Calculated properties

compound; system; functional; remark; result
amorphous InGaZnO4 of low density (5.24 g/cm³); "O atom (bonded to 1 In and 2 Ga; 3.66 Å from the defect) at an O vacancy holding one H (charge -1; as H on metal; the missing O was bonded to 2 In and 1 Zn; nearest metals In at 1.5 Å, In at 1.8 Å, Zn at 2.1 Å, Ga at 3.3 Å and Zn at 3.5 Å)"; HSE06 on r²SCAN geometries; "such values missed their lab check; a learned potential made the glass; it may ionize in a larger cell; metals trap two of the electrons, and in HSE06 such forms are almost never as stable as charge +1"; C_Q(¹⁷O) 3.85 MHz
amorphous In-Ga oxide (In:Ga = 1:1); "O atom (bonded to 1 In and 2 Ga; 3.36 Å from the defect) at an O vacancy holding one H (charge +1; as H on metal; the missing O was bonded to 3 In and 1 Ga; nearest metals In at 2.5 Å, In at 2.5 Å, In at 2.7 Å, Ga at 2.7 Å and In at 3.0 Å)"; LAK on r²SCAN geometries; "such values missed their lab check; a learned potential made the glass; includes a lasting rearrangement of the glass"; C_Q(¹⁷O) 4.37 MHz
a-GaZnO (Ga:Zn = 5:1); "O atom (bonded to 2 Ga and 1 Zn; 3.18 Å from the defect) at an O vacancy (charge 0; the missing O was bonded to 2 Ga and 1 Zn; nearest metals Zn at 1.6 Å, Ga at 1.7 Å, Ga at 1.7 Å, Ga at 3.2 Å and Ga at 3.7 Å)"; LAK on r²SCAN geometries; "such values missed their lab check; a learned potential made the glass"; C_Q(¹⁷O) 5.54 MHz
amorphous InGaZnO_x (In/Ga/Zn molar ratio 1/4/1); "O atom (bonded to 2 Ga and 1 Zn; 3.11 Å from the defect) at an O vacancy (charge 0; the missing O was bonded to 1 In, 1 Ga and 1 Zn; nearest metals Ga at 1.5 Å, In at 1.8 Å, Zn at 2.5 Å, Ga at 3.3 Å and Ga at 3.5 Å)"; DFT-r2SCAN; "such values missed their lab check; a learned potential made the glass"; "C_Q(¹⁷O) 5.72 MHz; EFG tensor asymmetry 0.38"
amorphous InGaZnO_x (In/Ga/Zn molar ratio 1/3/6); "O atom (neighbours Ga at 1.81 Å (which has 4 O), Zn at 1.89 Å (4 O), Zn at 1.93 Å (3 O); 3.2 Å from the defect) at an O vacancy holding one H (charge -1; as H on metal; the missing O was bonded to 1 Ga and 3 Zn; nearest metals Zn at 1.7 Å, Ga at 1.8 Å, Zn at 2.1 Å, Zn at 2.1 Å and Ga at 3.4 Å)"; HSE06 on r²SCAN geometries; "such values missed their lab check; a learned potential made the glass; it may ionize in a larger cell; metals trap two of the electrons, and in HSE06 such forms are almost never as stable as charge +1"; "C_Q(¹⁷O) 5.39 MHz; EFG tensor asymmetry 0.76"
amorphous InGaZnO_x (In/Ga/Zn molar ratio 2/1/2); "O atom (bonded to 2 In and 1 Zn; 2.68 Å from the defect) at interstitial H (charge -1; as a hydroxyl; nearest metals Ga at 2.3 Å, Zn at 2.4 Å, In at 2.9 Å, Zn at 3.1 Å and In at 3.3 Å)"; DFT-r2SCAN; "such values missed their lab check; a learned potential made the glass; the structure isn't a minimum in HSE06; metals trap two of the electrons, and in HSE06 such forms are almost never as stable as charge +1; includes a lasting rearrangement of the glass"; "C_Q(¹⁷O) 3.63 MHz; EFG tensor asymmetry 0.45"
amorphous InGaZnO_x (In/Ga/Zn molar ratio 10/1/1); "O atom (bonded to 2 In and 1 Ga; to 3 In and 1 Ga without the defect; 1.68 Å from the defect) at interstitial H (charge -1; as a hydroxyl; nearest metals In at 2.4 Å, In at 2.5 Å, In at 2.7 Å, In at 2.9 Å and Ga at 3.2 Å)"; HSE06 on r²SCAN geometries; "such values missed their lab check; a learned potential made the glass; it may ionize in a larger cell; metals trap two of the electrons, and in HSE06 such forms are almost never as stable as charge +1; includes a lasting rearrangement of the glass"; C_Q(¹⁷O) 4.42 MHz
amorphous InGaZnO_x (In/Ga/Zn molar ratio 4/1/1); "O atom (bonded to 1 In, 1 Ga and 1 Zn; 2.60 Å from the defect) at interstitial H (charge -1; as H on metal; nearest metals In at 1.8 Å, Zn at 2.0 Å, In at 2.6 Å, Ga at 3.0 Å and Ga at 3.2 Å)"; DFT-r2SCAN; "such values missed their lab check; a learned potential made the glass; usually not the lowest form at this charge"; "C_Q(¹⁷O) 5.91 MHz; EFG tensor asymmetry 0.37"
amorphous InGaZnO_x (In/Ga/Zn molar ratio 2/1/3); "O atom (bonded to 1 In and 3 Zn; to 2 In and 2 Zn without the defect; 3.72 Å from the defect) at an O vacancy (charge 0; the missing O was bonded to 3 In and 1 Zn; nearest metals In at 2.2 Å, In at 2.3 Å, Zn at 2.4 Å, Zn at 3.2 Å and Zn at 3.2 Å)"; HSE06 on r²SCAN geometries; "such values missed their lab check; a learned potential made the glass; it may ionize in a larger cell; includes a lasting rearrangement of the glass"; C_Q(¹⁷O) -2.12 MHz
amorphous InGaZnO_x (In/Ga/Zn molar ratio 3/2/1); "O atom (bonded to 3 In and 1 Ga; 3.23 Å from the defect) at interstitial H (charge +1; as a hydroxyl; nearest metals Ga at 2.4 Å, In at 2.6 Å, Ga at 2.7 Å, Ga at 2.7 Å and In at 3.2 Å)"; DFT-r2SCAN; "such values missed their lab check; a learned potential made the glass"; "C_Q(¹⁷O) 1.02 MHz; EFG tensor asymmetry 0.82"
a-InGaO (In:Ga = 1:2); "O atom (bonded to 2 In and 2 Ga; 3.16 Å from the defect) at an O vacancy holding one H (charge +1; as H on metal; the missing O was bonded to 3 Ga; nearest metals Ga at 1.6 Å, Ga at 2.8 Å, Ga at 2.9 Å, In at 3.1 Å and Ga at 3.5 Å)"; LAK on r²SCAN geometries; "such values missed their lab check; a learned potential made the glass; the sign means little, as η is near 1"; C_Q(¹⁷O) 1.68 MHz
amorphous In-Ga-Zn oxide (In:Ga:Zn = 3:1:1); "O atom (of a hydroxyl; neighbours Ga at 1.93 Å (which has 4 O), Zn at 2.08 Å (5 O), In at 2.22 Å (6 O); H at 1.015 Å; 1.01 Å from the defect) at interstitial H (charge -1; as a hydroxyl; nearest metals Ga at 2.4 Å, Zn at 2.5 Å, In at 2.6 Å, In at 2.8 Å and In at 2.9 Å)"; DFT-r2SCAN; "such values missed their lab check; a learned potential made the glass; it may ionize in a larger cell; metals trap two of the electrons, and in HSE06 such forms are almost never as stable as charge +1; includes a lasting rearrangement of the glass"; "C_Q(¹⁷O) -3.45 MHz; EFG tensor asymmetry 0.52"
a-InZnO (In:Zn = 5:1); "O atom (bonded to 3 In; 2.37 Å from the defect) at an O vacancy holding two H (charge +2; as one H on metal and a hydroxyl; the missing O was bonded to 3 In; nearest metals In at 1.9 Å, In at 2.2 Å, In at 2.7 Å, In at 3.1 Å and In at 3.3 Å)"; DFT-r2SCAN; "such values missed their lab check; a learned potential made the glass"; "C_Q(¹⁷O) 4.46 MHz; EFG tensor asymmetry 0.67"
amorphous form of In2O3; O atom (bonded to 4 In at 2.08 to 2.58 Å), pristine structure from quench run 5; DFT-r2SCAN; "such values missed their lab check; a learned potential made the glass"; "C_Q(¹⁷O) 4.55 MHz; EFG tensor asymmetry 0.40"
amorphous Ga-Zn oxide (Ga:Zn = 1:2); "O atom (bonded to 1 Ga and 2 Zn; 2.09 Å from the defect) at interstitial H (charge -1; as a hydroxyl; nearest metals Ga at 2.3 Å, Zn at 2.4 Å, Zn at 2.6 Å, Zn at 2.7 Å and Zn at 3.0 Å)"; DFT-r2SCAN; "such values missed their lab check; a learned potential made the glass; metals trap two of the electrons, and in HSE06 such forms are almost never as stable as charge +1; includes a lasting rearrangement of the glass"; "C_Q(¹⁷O) -4.41 MHz; EFG tensor asymmetry 0.53"
amorphous Ga-Zn oxide (Ga:Zn = 2:1); "O atom (bonded to 3 Ga; 3.56 Å from the defect) at an O vacancy (charge 0; the missing O was bonded to 3 Ga; nearest metals Ga at 1.4 Å, Ga at 1.6 Å, Ga at 2.0 Å, Zn at 3.4 Å and Ga at 3.5 Å)"; HSE06 on r²SCAN geometries; "such values missed their lab check; a learned potential made the glass"; C_Q(¹⁷O) 3.94 MHz